Calculated properties

| crystal | symmetry | case | method | hole mass (harmonic mean over directions) [m_e] |
|---|---|---|---|---|
| RuPbO3 | P2_1/m | 8 GPa | LDA | 0.509 |